r²SCANh gives a neutral Se-on-S antisite defect (site 1 of 3) in Cd<sub>6</sub>S<sub>5</sub>Se (R3, rhombohedral) (simulation box of 24 atoms) a calculated largest gap near E<sub>F</sub> of 2.064 eV and a calculated HOMO-LUMO gap of 2.064 eV.

AM05 gives the neutral In vacancy (site 3 of 3) in In<sub>4</sub>GaAl<sub>3</sub>P<sub>8</sub> (Cm, monoclinic) (simulation box of 32 atoms) (remark: doubtful: the moment doesn't fit the electron count, so bands are partly filled on this k-mesh) a net spin magnetic moment per cell of 0.555 Bohr magnetons and a max. atomic spin moment m<sub>s</sub> of 0.067 Bohr magnetons.

PET-OMat-S (machine-learned potential) gives the (100) surface of ScPd<sub>7</sub>As<sub>2</sub> (I4/mmm, tetragonal) (8.0 Å slab) a surface energy of 1.16 J/m2.

GGA-PBEsol predicts that a S-for-F substitution (3-fold site) in LiSr<sub>3</sub>Be<sub>3</sub>B<sub>3</sub>O<sub>9</sub>F<sub>4</sub> (R3m, rhombohedral) (1 of 8 replaced) has a net spin magnetic moment per cell of 1 Bohr magnetons and a max. atomic spin moment m<sub>s</sub> of 0.315 Bohr magnetons.